First-principles data

When trigonal MgZnO₂ (magnesium zinc oxide) (space group P3m1) (uniaxial strain ε = -3% along [0001]) is calculated with PBEsol (remark: without LO-TO splitting), the highest zone-center phonon frequency is 543 cm⁻¹.
We ran PBEsol on monoclinic ScInN₂ (scandium indium nitride) (space group C2/m) (+1.5% [001]/[010] shear strain) (remark: without LO-TO splitting) and found that its highest zone-center phonon frequency is 583 cm⁻¹.
When tetragonal InGaTe₂ (indium gallium telluride) (space group I4/mcm) ((001)-plane biaxial strain: +3.6%) is calculated with r2SCAN (remark: without LO-TO splitting), the highest zone-center phonon frequency is 222 cm⁻¹.
We ran PET-OMAD-S (machine-learned potential) on Cd2TeS (space group P-4m2) (remark: without LO-TO splitting) and found that its highest zone-center phonon frequency is 236 cm⁻¹.
When chalcopyrite-type Sb₂SnZn (uniaxial strain ε = +1.6% along [001]) is calculated with PET-MAD-S 1.6 (machine-learned potential) (remark: without LO-TO splitting), the highest zone-center phonon frequency is 204 cm⁻¹.
We ran MACE-MPA-0 (machine-learned potential) on Sc3AlO6 (space group Cm) (remark: without LO-TO splitting) and found that its highest zone-center phonon frequency is 674 cm⁻¹.
We ran r2SCAN on tetragonal WO₃ (tungsten oxide) (space group P4̄2₁m) (uniaxial strain ε = +0.5% along [110]) (remark: without LO-TO splitting) and found that its highest zone-center phonon frequency is 1055 cm⁻¹.
We ran MACE-MPA-0 (machine-learned potential) on tetragonal Cd₂LaTaN₄ (cadmium lanthanum tantalum nitride) (space group I4̄m2) (remark: without LO-TO splitting) and found that its highest zone-center phonon frequency is 604 cm⁻¹.
When LuYO3 (space group P3m1) (on the lattice of LaYO3) is calculated with PBE (remark: without LO-TO splitting), the highest zone-center phonon frequency is 462 cm⁻¹.
We ran r2SCAN on monoclinic Ge₃Si (space group C2/m) (uniaxial strain ε = +1% along [001]) (remark: without LO-TO splitting) and found that its highest zone-center phonon frequency is 466 cm⁻¹.
We ran LDA on In2PAs (space group P-4m2) (+1.5% uniaxial strain along [001]) (remark: without LO-TO splitting) and found that its highest zone-center phonon frequency is 303 cm⁻¹.
We ran PBE+D3(BJ) on monoclinic In₂SSe (space group Pm) (uniaxial strain ε = -3% along [100]) (remark: without LO-TO splitting) and found that its highest zone-center phonon frequency is 287 cm⁻¹.